[AM05] GeTiCSn in P3m1, on the lattice of GeSiCSn (remark: doubtful): density of states within about 0.2 eV of the Fermi level = 0.328 states/eV per atom
[MACE-MPA-0 (machine-learned potential)] CaSSe in Cc: bulk modulus = 26 GPa
[DFT-LDA] O6Si2SnZn in C2/c (remark: doubtful: it includes the strain energy of another functional's geometry): energy of formation = -2.41 eV per atom
[DFT (r2SCAN)] GeSi7 in I-42m: computed smallest direct gap = 0.881 eV
[DFT (PBE)] HfZr in P-6m2: volume = 22.9 Å³ per atom
[DFT (PBEsol)] Ag2AuSn3 in Fmm2, -1% uniaxial strain along [100]: longest distance from Au to its first shell of neighbours = 2.919 Å, mean transverse strain = 0.331 %
[DFT (PBE)] TlSbO3 in R-3: computed band gap = 2.49 eV
[DFT-LDA] O4TaV in P-42_1m: density of states within about 0.4 eV of the Fermi level = 0.366 states/eV per atom, spin polarisation near the Fermi level = 85.58 %, largest spin moment on one atom = 1.681 μB
[DFT (PBE)] MgCdSn2O4 in P4mm (remark: doubtful: it includes the strain energy of another functional's geometry): energy of formation = -1.29 eV per atom
[DFT (PBEsol)] Mn2MoO7Ti in Cm: hole mass (harmonic mean over directions) = 1.116 m_e, largest spin moment on one atom = 3.818 μB
[DFT (r2SCAN)] SiSn in Fm-3m, +1.5% biaxial strain in the (001) plane (remark: without LO-TO splitting): top optical phonon = 196 cm⁻¹
[DFT (PBEsol)] SrAlSi in P-6m2: density of states within about 0.2 eV of the Fermi level = 0.413 states/eV per atom, mean Fermi velocity = 5.804 10⁵ m/s